Computed values

When TiSi(100) surface (Cmmm) (film thickness 9.1 Å) is calculated with DFT (r2SCAN) (remark: doubtful: it includes the strain energy of another functional's geometry), the surface energy γ is 1.71 J/m².

When ordered Cs$_{0.25}$Rb$_{0.75}$(110) surface (Fm-3m) (film thickness 8.0 Å) is calculated with DFT (r2SCAN) (remark: doubtful: it includes the strain energy of another functional's geometry), the surface energy γ is 0.09 J/m².

Experimentally, the (001) surface of KI (Fm-3m) has a surface energy of 0.139 J/m² ((001) face, extrapolated to 0 K, cleavage or contact angle). We ran SevenNet-0 (machine-learned potential) on KI(001) surface (Fm-3m) (film thickness 14.0 Å) and found that its surface energy γ is 0.07 J/m².

We ran DFT (r2SCAN) on Ca$_{2}$Au$_{2}$Pb(100) surface (P4/mbm) (film thickness 7.9 Å) (remark: doubtful: it includes the strain energy of another functional's geometry) and found that its surface energy γ is 0.84 J/m².

Measurements on Cu (fcc, Fm-3m) find a mean surface energy of 1.7 J/m². When the (110) surface of Cu (Fm-3m) (3.8 Å film) is calculated with PET-OMAD-S (machine-learned potential), the surface energy γ is 2.01 J/m².

When In$_{2}$GaAs$_{3}$(11-20) surface (P3m1) (film thickness 6.4 Å) is calculated with DFT (r2SCAN), the surface energy γ is 0.61 J/m².

When YInTeSe(11-20) surface (R3m) (film thickness 4.2 Å) is calculated with PET-OMat-S (machine-learned potential), the surface energy γ is 0.32 J/m².

When RhPd(10-11) surface (R-3m) (film thickness 7.0 Å) is calculated with PET-OMat-S (machine-learned potential), the surface energy γ is 1.76 J/m².

When Li$_{2}$CuO$_{2}$(010) surface (Immm) (film thickness 5.6 Å) is calculated with SevenNet-l3i5 (machine-learned potential), the surface energy γ is 0.57 J/m².

We ran PBE+D3(BJ) on zinc-blende GaSb(110) surface (F-43m) (film thickness 6.6 Å) (remark: doubtful: it includes the strain energy of another functional's geometry) and found that its surface energy γ is 0.66 J/m².

We ran DFT-LDA on the (110) surface of B2 MgAu (Pm-3m) (6.9 Å film) (remark: doubtful: it includes the strain energy of another functional's geometry) and found that its surface energy γ is 1.06 J/m².

When Sn$_{3}$SeTe$_{2}$(010) surface (C2/m) (film thickness 13.1 Å) is calculated with MACE-MPA-0 (machine-learned potential), the surface energy γ is 0.20 J/m².